{"formula": "BaO6Sb2", "sg": "P4/mmm, #123", "xc": "DFT-PBEsol", "formation enthalpy [eV/atom]": -1.68}
{"formula": "Cd3Zn4S6Se", "sg": "R3m", "xc": "DFT-PBEsol", "formation enthalpy [eV/atom]": -0.70}
{"formula": "NaHfZrN3", "sg": "C2/m", "xc": "MACE-MPA-0 (machine-learned potential)", "formation enthalpy [eV/atom]": -1.43}
{"formula": "AlAu2F6Na", "sg": "R-3, #148", "xc": "DFT-PBEsol", "formation enthalpy [eV/atom]": -1.98}
{"formula": "LaZrSi", "sg": "P4/nmm", "xc": "LAK", "formation enthalpy [eV/atom]": -0.61}
{"formula": "IrKSe2", "sg": "R3m, #160", "xc": "rev-vdW-DF2", "formation enthalpy [eV/atom]": -0.58}
{"formula": "VPd2Ni", "sg": "P4/mmm", "xc": "DFT-r2SCAN", "formation enthalpy [eV/atom]": -0.08}
{"formula": "In2MgSSe3", "sg": "P1, #1", "xc": "DFT-PBEsol", "formation enthalpy [eV/atom]": -0.74}